Computed values

Formula, Symmetry, Method, Calculated least direct gap by G0W0 with spin-orbit coupling [eV], Calculated excess of the least direct gap over the band gap by G0W0 with spin-orbit coupling [eV]
HgCdSeS, I212121, G0W0 from r2SCAN (with r2SCAN's spin-orbit coupling added), 0.76, 0.00
La2(CN2)NCl, No. 65, G0W0 from r2SCAN (with r2SCAN's spin-orbit coupling added), 3.75, 0.76
Hf2ZrN4, Cmcm, G0W0 from r2SCAN (with r2SCAN's spin-orbit coupling added), 0.94, 0.25
Na2Ca3I8, No. 166, G0W0 from r2SCAN (with r2SCAN's spin-orbit coupling added), 5.94, 0.11
Cs2Te3, No. 36, G0W0 from r2SCAN (with r2SCAN's spin-orbit coupling added), 1.57, 0.00
Sr4PdO6, No. 167, G0W0 from r2SCAN (with r2SCAN's spin-orbit coupling added), 3.71, 0.00
tetraboron carbide (B4C), No. 8, G0W0 from r2SCAN, 4.39, 0.35
Al2Si2O7, C2/c, G0W0 from r2SCAN, 8.85, 0.00
ZnAl2GeN4, No. 31, G0W0 from r2SCAN (with r2SCAN's spin-orbit coupling added), 4.87, 0.00
Ag2HgSiSe3S, No. 8, G0W0 from r2SCAN (with r2SCAN's spin-orbit coupling added), 1.33, 0.05
calcium selenate (CaSeO4), No. 88, G0W0 from r2SCAN (with r2SCAN's spin-orbit coupling added), 7.08, 0.04
CaB2C2, No. 140, G0W0 from r2SCAN, 1.62, 0.63